* Be2SnSiP4 (space group P-4m2): r²SCAN ion-clamped dielectric constant (r²SCAN) 9.34